DFT results

Calculations on atomic H adsorbed on Al-terminated θ-CuAl2(001) precovered with 2.2 hfac per nm² (1.83 nm² cell, hfac: hexafluoroacetylacetonate) with r²SCAN+rVV10//rev-vdW-DF2 (remark: the same calculation in rev-vdW-DF2 missed its lab check on clean surfaces; the layer rearranges into a lower form than its reference; the search may have missed a lower arrangement of the layer) yield a formation energy (against H2(g)) of -0.34 eV.